Computed values

crystal; space group; method; εs; expt.
lithium tantalum oxide (LiTa3O8); C2/c; r2SCAN meta-GGA; 26.7; -
copper cadmium indium sulfide (CuCd2InS4); I-42m; r2SCAN meta-GGA; 10.5; -
Sr2GeS8O28; P21/c; r2SCAN meta-GGA; 5.2; -
calcium lanthanum aluminum oxide (CaLaAl3O7); P21; r2SCAN meta-GGA; 11.8; -
K4Na2TeO6; P21/c; r2SCAN meta-GGA; 9.2; -
barium tungsten oxide (BaWO4); P21/c; r2SCAN meta-GGA; 16.4; BaWO4 (I41/a): static permittivity 8.2 (ceramic, microwave frequency, sintered)
potassium silver selenide (KAgSe); P4/nmm; r2SCAN and r2SCAN+rVV10; 12.1; -
YAgO2; R-3m; r2SCAN meta-GGA; 9.9; -
Ta-Mn-Ru-Sn compound TaMnRuSn; F-43m; r2SCAN meta-GGA; 59.2; -
SrGeO3; P212121; r2SCAN meta-GGA; 10.1; SrGeO3 (perovskite, Pm-3m): static permittivity 100 (approximate, powder compact, capacitance at 100 kHz, decompressed high-pressure phase, far-IR reflectivity and capacitance)
zinc iron tungsten oxide (Zn2FeWO6); P1; r2SCAN+U and HSE06; 25.5; -
DyAl3(BO3)4; R32; r2SCAN meta-GGA; 10.2; -
BaTe3O7; P21/c; r2SCAN meta-GGA; 19.9; -
RbAuF4; I4/mcm; r2SCAN meta-GGA; 4.2; -
zirconium tin oxide (Zr3SnO8); I-42m; r2SCAN meta-GGA; 65.3; -
CsCl-type TlI; Pm-3m; r2SCAN and r2SCAN+rVV10; 40.7; static permittivity 29.6 (cubic, 293 K, at 10 kHz)
BaZnOS; Cmcm; r2SCAN meta-GGA; 15.2; -
strontium cobalt iridium oxide (Sr2CoIrO6); P-1; r2SCAN+U and HSE06; 19.7; -
RhPS4; P-1; r2SCAN and r2SCAN+rVV10; 8.5; -
barium bismuth tin sulfide (BaBi2SnS6); R3; r2SCAN and r2SCAN+rVV10; 39.4; -
potassium manganese fluoride (KMnF3); Pnma; r2SCAN+U and HSE06; 8.9; KMnF3 (phase not stated): static permittivity 8.7 (85 K, infrared reflection)
double perovskite Ba2ScSbO6; -; r2SCAN meta-GGA; 20.2; Ba2ScSbO6 (tetragonal): static permittivity 24.3 (at 1 MHz)
magnesium iron chromium oxide (MgFeCrO4); P4122; r2SCAN+U and HSE06; 11.2; -
kesterite Ag2ZnGeS4; -; r2SCAN meta-GGA; 9.2; -
cubic perovskite CsCdBr3; -; r2SCAN and r2SCAN+rVV10; 11.7; -
LaAu(CO3)2; C2/c; r2SCAN meta-GGA; 8.5; -
rutile-type VF2; -; r2SCAN+U and HSE06; 4.2; -
lead titanium oxide (PbTi3O7); P21/m; r2SCAN meta-GGA; 49.7; -
BaSeF; C2/m; r2SCAN and r2SCAN+rVV10; 9.5; -
inverse spinel MgGa2O4; Imma; r2SCAN meta-GGA; 9.9; MgGa2O4 (spinel, Fd-3m): static permittivity 9.3 (maximum value among ceramics)
rubidium cobalt fluoride (Rb2CoF6); Fm-3m; r2SCAN+U and HSE06; 4.7; -
Ca2TeSe; R-3m; r2SCAN and r2SCAN+rVV10; 11.2; -